* Hf<sub>8</sub>ON<sub>2</sub> in No. 12: r²SCAN mass density 13.28 g/cm3, energy relative to the most stable decomposition products 31 meV/atom, cohesive energy (E<sub>coh</sub>) 7.02 eV per atom, N(E<sub>F</sub>) 0.43 per eV per atom
* Pt<sub>2</sub>Si<sub>3</sub> in No. 166: r²SCAN ΔE<sub>f</sub> -0.3 eV per atom
* Mg<sub>5</sub>O<sub>4</sub>Te in No. 113, (001) face: r²SCAN γ<sub>surf</sub> 0.0 J/m2
* Mg2RhAuSb2 in I-42d: r²SCAN+rVV10 volume 21 Å3/atom
* Sc<sub>7</sub>Gd<sub>6</sub>BaO<sub>13</sub>F in No. 146: r²SCAN computed E<sub>g</sub> 0.7 eV
* Zr<sub>3</sub>HfLiNaN<sub>6</sub> in No. 151, (2-1-14) face: r²SCAN ionization potential 4.1 eV
* Ag3MgAl3S7 in R3: r²SCAN computed E<sub>g</sub> (direct) 2.10 eV, computed electronic band gap E<sub>g</sub> with SOC included 2.02 eV
* corundum-type cobaltic oxide: HSE volume 8 Å3/atom
* Zr<sub>2</sub>Al<sub>3</sub>Nd<sub>12</sub>N<sub>12</sub> in No. 164: r²SCAN (remark: 4f levels left out) computed E<sub>g</sub> 0.0 eV
* Sn<sub>6</sub>Ag<sub>9</sub>Pt<sub>2</sub>Li<sub>7</sub> in No. 156: r²SCAN K<sub>0</sub> 77 GPa
* B8 barium oxide, Ba-site Cs: the study of a defect (r²SCAN, against HSE06's band edges, with one trapped carrier's self-interaction removed) formation energy of the defect with the Fermi level at mid-gap, under growth conditions that favour it -0.29 eV
* MgCr2O4 in Fd-3m, (310) surface: r²SCAN (remark: may be polar) γ<sub>surf</sub> 2.0 J/m2
* Mo<sub>2</sub>Ta<sub>2</sub>Ni<sub>6</sub>O<sub>17</sub> in No. 155, (0001) face: r²SCAN+U+rVV10 semilocal ionization energy 8.72 eV, electron affinity χ from a semilocal functional 5.46 eV
* NbInO<sub>3</sub> in No. 160, (11-20) face: r²SCAN+rVV10 γ<sub>surf</sub> 0.6 J/m2
* ZnAg<sub>4</sub>Cu<sub>18</sub>Pt<sub>8</sub>Ca in No. 123: r²SCAN mass density 12.34 g/cm3, energy relative to the most stable decomposition products 122 meV/atom, cohesive energy (E<sub>coh</sub>) 4.20 eV per atom, N(E<sub>F</sub>) 0.28 per eV per atom
* Nd2MgNiO6 in P21/c: r²SCAN+U mass density 6.95 g/cm3